At the r²SCAN level, Ca3 Ge2 In4 (space group P-62m) shows a number of electrons in occupied 4p states per Ge atom of 3.5 and a normalized first moment of the occupied Ge 4p projected density of states about EF of -2.49 eV.

According to r²SCAN, As4 Ba3 Pd4 (space group C2/m) has a L* value of 67, a redness (a*) of 0.00, a yellowness (b*) of 10 and a CIELAB chroma C* of 10.